Computed values

Q: What does HSE give for interstitial N in β-Ga2O3 (C2/m) (charge +1, spin 1, about Cs symmetry, nucleus: O with 4 Ga at 1.89 to 2.10 Å, 2.81 Å from the atom with the most spin, mean of 2 alike)?
A: The N_p↑ − N_p↓ in the atom's PAW sphere is 0.021 electrons.

Q: What does PBEsol ΔSCF on r²SCAN+rVV10 geometries give for a surface Si atom (bonded to 3 Si, and to N of the adsorbate; 0.5 Å below the adsorbate-free surface's top heavy atom) beside intact adsorbed benzotriazole on p(2×2) asymmetric-dimer reconstruction of clean Si(100) (coverage 0.85 per nm²) (remark: its lab check passed, but had no case like this)?
A: The binding energy E_b of the silicon 2p3/2 level with respect to the vacuum level of the surface without adsorbates (calibrated to one measured line) is 105.16 eV and the Si 2p3/2 binding energy shift relative to the substrate peak is 0.82 eV.

Task: estimate the RPBE on r²SCAN geometries result for Cu on N's site in Ta5N6 (P63/mcm) (remark: not checked against measurements).
Answer: dissolution energy of Cu with bulk Cu and N2 as reference states 3.15 eV

Task: estimate the optB88-vdW on rev-vdW-DF2 geometries result for an ordered monolayer of the thiol C6H6S (R-SH → RS* + ½ H2, R = phenyl) on unmodified copper (111) (remark: not checked against measurements; without the metal adatoms that real thiolates bind; a small difference, which magnifies errors).
Answer: incremental reaction energy per added molecule (3.64 → 4.55 nm⁻², negative if exothermic) -1.2 eV and incremental reaction energy per added molecule (4.55 → 5.21 nm⁻², negative if exothermic) 0.5 eV